DFT results

[PBEsol on r2SCAN+rVV10 geometries] Ruddlesden-Popper Sr₃Ti₂O₇ with 1 Sr replaced by La and 1 Ti replaced by Sc per 2 formula units, lowest arrangement found, stress-free, space group P1, the ideal Ruddlesden-Popper cell's axes a ≤ b (remark: not checked against measurements): a-axis Born effective charge averaged over the O atoms = -2.88 e, mean Born effective charge Z*bb of O = -2.88 e, mean Z*cc(O) = -2.71 e
[harmonic transition-state theory on optB88-vdW//rev-vdW-DF2] the reaction Al(CH3)F* → AlF* + CH3* on Mo(110) (remark: the same calculation in rev-vdW-DF2 missed its lab check on barriers; no saddle, as the path falls straight to the products): log10(kf/s⁻¹) at 200 °C = 10.8, log10(kf/s⁻¹) at 300 °C = 10.9, log10(kf/s⁻¹) at 400 °C = 11.0, 300 °C reverse rate constant per site at unit coverages, log10(k/s⁻¹) = 7.1
[transition-state theory on HSE06-D3(BJ)//r2SCAN+rVV10] amorphous Al2O3 with 7.2 OH per nm², reaction HfI4 → HfI3* + I*, 1.11 nm² cell, gas at 10 Pa (remark: r2SCAN+rVV10 missed its lab check on sticking probabilities; includes a surface proton's move; one patch of a glass that a learned potential made; other bonds change too; the product can fall back, so it assumes a further step that takes 1 s; the slab has a lower form): log10(net TOF / s⁻¹) at 150 °C, without competing reactions = -2.7, log10(net TOF / s⁻¹) at 250 °C, without competing reactions = -2.2, log10(net TOF / s⁻¹) at 350 °C, without competing reactions = -1.9, log10(net TOF / s⁻¹) at 450 °C, without competing reactions = -1.6
[GGA-PBEsol] monoclinic P21/c HfO₂ with 6.25% cation-site Pr doping and 1.56% of O sites vacant for charge compensation, fully relaxed, single Hf₃₀Pr₂O₆₃ SQS (remark: not checked against measurements): average ion-clamped dielectric constant ε∞ = 4.93
[r²SCAN] In-Ga-Zn oxide (amorphous, 1:1:2 metal atomic ratio), O atom (bonded to 2 In, 1 Ga and 1 Zn; 2.77 Å from the defect) at interstitial H (charge -1; as a hydroxyl; nearest metals In at 2.5 Å, In at 2.6 Å, Zn at 2.6 Å, Zn at 2.8 Å and In at 2.9 Å) (remark: such values missed their lab check; a learned potential made the glass; metals trap two of the electrons, and in HSE06 such forms are almost never as stable as charge +1; the sign means little, as η is near 1): C_Q(¹⁷O) = 2.72 MHz, EFG tensor asymmetry = 0.93
[B2GP-PLYP-D3(BJ)//ωB97X-D3(BJ)] the gas-phase dissociative ionization e⁻ + Mo(C2H4)(CO)2 → Mo(CO)2⁺ + C2H4 + 2 e⁻ (remark: not checked against measurements): minimum energy thermochemically required for the reaction at 0 K = 9.22 eV
[r2SCAN ΔSCF on r2SCAN+rVV10 geometries] O-covered Ir(111) (0.25 ML, fcc sites, 2×2), C atom (bonded to 3 H and N; C-N 1.46 Å; one of 8 alike) of intact adsorbed Ta(NMe2)5, surface coverage 0.98 nm⁻² (remark: its lab check passed, but had no case like this; at best metastable, as a reacted form is lower): EB(C 1s) (EF = 0, calibrated to one experimental line) = 285.35 eV
[PBEsol + Boltzmann transport] fcc Cu(111) with surface roughness modeled by 0.75 monolayer of extra Cu atoms at randomly chosen lattice positions, mean over 2 configurations, 89 Å² surface unit cell (remark: the same calculation in r2SCAN missed its lab check): fraction of drift momentum lost in surface scattering, 1 - p (0 if specular) = 0.494, (ρ − ρ_bulk)·d per surface of a thick film = 5.70 μΩ cm nm